Simulation summary

Within LDA, FeNi2Cu (P4/mmm) (on the lattice of FePd2Cu) is found to have a total magnetic moment per atom of 0.98 Bohr magnetons per atom.
In2GaAs2Sb (Cm, no. 8) was studied in GGA-PBEsol, where its G_Hill equals 27.56 GPa, its Hill-averaged Young's modulus equals 70.58 GPa, its ν_VRH equals 0.281, its Vickers hardness HV from an empirical formula equals 4.161 GPa, its polycrystalline longitudinal elastic wave velocity vl equals 4.016 km s⁻¹ and its transverse sound velocity vt of the polycrystalline aggregate equals 2.218 km s⁻¹.
Within r²SCAN, BaSI (Immm, no. 71) is found to have a static k value of 6.9.
TlSbTeO6 (P312, no. 149) (ε_biax = +1% in the (0001) plane) was studied in r²SCAN, where its min. optical phonon freq. at Γ (imag. as negative) equals 46.30 cm^-1, its average ε∞ equals 3.563, its mean long-wavelength refractive index equals 1.888 and its optical anisotropy Δn (ne − no) equals -0.091.